DFT results

When Ca2Zn2AsS2Cl (Imm2) is calculated with r²SCAN+D3(BJ)-ATM, the hole effective mass (harmonic mean over directions) is 0.791 mₑ. We ran r²SCAN on Tl2ZrCl4IBr (Cm) (remark: doubtful) and found that its hole effective mass (harmonic mean over directions) is 1.311 mₑ. When Bi2Sb4O8Te (P-1) is calculated with r²SCAN+D4, the hole effective mass (harmonic mean over directions) is 0.748 mₑ. When AgHgPSe4 (Pc) is calculated with r²SCAN, the hole effective mass (harmonic mean over directions) is 0.739 mₑ and the highest Γ-point phonon frequency of the simulation cell is 418.8 cm⁻¹. When ZnHgIn2F10 (P-1) is calculated with r²SCAN (remark: doubtful), the hole effective mass (harmonic mean over directions) is 3.296 mₑ. When InGaS2 (C2) is calculated with GGA-PBEsol, the hole effective mass (harmonic mean over directions) is 0.955 mₑ, the Hill shear modulus is 8.40 GPa, the Young's modulus (Voigt–Reuss–Hill average) is 19.17 GPa, the highest Γ-point phonon frequency of the simulation cell is 377.9 cm⁻¹, the ν_VRH is 0.141 and the longitudinal wave velocity of the polycrystalline aggregate is 2.245 km s⁻¹. We ran LDA on HgInCl (F-43m) and found that its hole effective mass (harmonic mean over directions) is 0.185 mₑ. We ran PBEsol+D3(BJ) on N2IBrCl2 (P-1) (remark: doubtful) and found that its hole effective mass (harmonic mean over directions) is 1.375 mₑ. We ran PBEsol+D3 on Mg3Cd4S5Se2 (R3m) and found that its hole effective mass (harmonic mean over directions) is 0.494 mₑ. When Zn2GaAl3O8 (R-3m) is calculated with r²SCAN+D4 (remark: doubtful), the hole effective mass (harmonic mean over directions) is 0.915 mₑ. When InAl2SbAs2 (Cm) is calculated with MN15-L, the hole effective mass (harmonic mean over directions) is 0.230 mₑ. We ran LDA on Tl3IBr2 (Immm) (remark: doubtful) and found that its hole effective mass (harmonic mean over directions) is 0.272 mₑ. When KTlPb2Br6 (R3) is calculated with AM05, the hole effective mass (harmonic mean over directions) is 0.411 mₑ. When Ca3S2Se (P-3m1) is calculated with WC, the hole effective mass (harmonic mean over directions) is 0.488 mₑ. When BaSr5Zr6O18 (P-6m2) is calculated with GGA-PBEsol, the hole effective mass (harmonic mean over directions) is 1.762 mₑ and the highest Γ-point phonon frequency of the simulation cell is 865.0 cm⁻¹. We ran HSE on PdGeF6 (R-3m) (remark: doubtful) and found that its hole effective mass (harmonic mean over directions) is 3.741 mₑ. When Na2PtF6 (Fm-3m) is calculated with GGA-PBEsol (remark: doubtful), the hole effective mass (harmonic mean over directions) is 3.349 mₑ. When CdHg2ZnTe2S2 (Cm) is calculated with r²SCAN (remark: doubtful: the gap is so narrow that the bands may be inverted), the hole effective mass (harmonic mean over directions) is 0.095 mₑ. When Rb4AuI2Cl (P2/m) is calculated with GGA-PBEsol (remark: doubtful), the hole effective mass (harmonic mean over directions) is 1.162 mₑ. When TiS2Br2 (C2/m) is calculated with r²SCAN+D3(BJ), the hole effective mass (harmonic mean over directions) is 2.689 mₑ and the highest Γ-point phonon frequency of the simulation cell is 592.6 cm⁻¹. When SrSnWO6 (P312) is calculated with vdW-DF2 (remark: doubtful), the hole effective mass (harmonic mean over directions) is 5.122 mₑ. When NaZnAsO4 (I-4) is calculated with LDA (remark: doubtful), the hole effective mass (harmonic mean over directions) is 5.629 mₑ. When half-Heusler TaIrGe is calculated with mTASK, the hole effective mass (harmonic mean over directions) is 0.607 mₑ. We ran rVV10 on As2OSe2 (C2/m) (remark: doubtful) and found that its hole effective mass (harmonic mean over directions) is 0.692 mₑ. We ran LDA on LiN3 (I4/mcm) and found that its hole effective mass (harmonic mean over directions) is 1.326 mₑ. When MgWO4 (Cmcm) is calculated with TASK, the hole effective mass (harmonic mean over directions) is 1.453 mₑ. When Mg6SeS5 (P-62m) is calculated with HLE16, the hole effective mass (harmonic mean over directions) is 0.716 mₑ. When NaCaAsO4 (I-4) is calculated with r²SCAN (remark: doubtful: two programs disagree under PBEsol), the hole effective mass (harmonic mean over directions) is 6.580 mₑ. When CsYRuH6 (F-43m) is calculated with r²SCAN (remark: doubtful), the hole effective mass (harmonic mean over directions) is 3.619 mₑ. When MgGa2Te2Se2 (C2) is calculated with r²SCAN, the hole effective mass (harmonic mean over directions) is 0.359 mₑ, the Hill shear modulus is 18.85 GPa, the Young's modulus (Voigt–Reuss–Hill average) is 47.75 GPa, the highest Γ-point phonon frequency of the simulation cell is 267.6 cm⁻¹, the mixing energy relative to MgGa2Te4 and MgGa2Se4 in the I-4 structure is 12.57 meV per atom and the ν_VRH is 0.267. When BaAg2SiS4 (I-42m) is calculated with MS1, the hole effective mass (harmonic mean over directions) is 0.557 mₑ. When NiGeO3 (R3c) is calculated with LDA (remark: not the ground state; doubtful), the hole effective mass (harmonic mean over directions) is 2.550 mₑ.